Computed values

orthorhombic TmPtAl intermetallic in Pnma by DFT-r2SCAN -> energy of formation -1.29 eV per atom
hexagonal KZnSF in P6_3mc by DFT-r2SCAN -> energy of formation -1.93 eV per atom
triclinic C14H18N12NiO8 in P-1 by r²SCAN+rVV10 -> energy of formation -0.32 eV per atom
monoclinic LaSb3Se6 in P2_1/m by r²SCAN+rVV10 -> energy of formation -0.80 eV per atom